DFT results

[scalar-relativistic LDA] an isolated pair of neutral Ge and Au atoms, lowest electronic state found, classical scattering by the repulsive part of the potential, by centre-of-mass energy (remark: not checked against measurements): momentum transfer cross-section σmt at a collision energy of 100 eV = 4.69 Å², momentum transfer cross-section σmt at a collision energy of 300 eV = 3.10 Å², momentum transfer cross-section σmt at a collision energy of 1000 eV = 1.75 Å², momentum transfer cross-section σmt at a collision energy of 3000 eV = 0.976 Å²
[scalar-relativistic MP2] zirconium–cesium neutral-atom pair in isolation, lowest electronic state found, classical scattering by the repulsive part of the potential, by centre-of-mass energy (remark: not checked against measurements; less sure, as one determinant describes the pair poorly): momentum transfer cross-section σmt at a collision energy of 100 eV = 5.94 Å², momentum transfer cross-section σmt at a collision energy of 300 eV = 3.65 Å², momentum transfer cross-section σmt at a collision energy of 1000 eV = 1.94 Å², momentum transfer cross-section σmt at a collision energy of 3000 eV = 1.04 Å²
[scalar-relativistic Hartree-Fock] silicon–molybdenum neutral-atom pair in isolation, lowest electronic state found, classical scattering by the repulsive part of the potential, by centre-of-mass energy (remark: not checked against measurements): momentum transfer cross-section σmt at a collision energy of 100 eV = 3.85 Å², momentum transfer cross-section σmt at a collision energy of 300 eV = 2.29 Å², momentum transfer cross-section σmt at a collision energy of 1000 eV = 1.10 Å², momentum transfer cross-section σmt at a collision energy of 3000 eV = 0.527 Å²
[scalar-relativistic LDA] nitrogen–cadmium neutral-atom pair in isolation, lowest electronic state found, classical scattering by the repulsive part of the potential, by centre-of-mass energy (remark: not checked against measurements): momentum transfer cross-section σmt at a collision energy of 100 eV = 2.70 Å², momentum transfer cross-section σmt at a collision energy of 300 eV = 1.58 Å², momentum transfer cross-section σmt at a collision energy of 1000 eV = 0.796 Å², momentum transfer cross-section σmt at a collision energy of 3000 eV = 0.356 Å²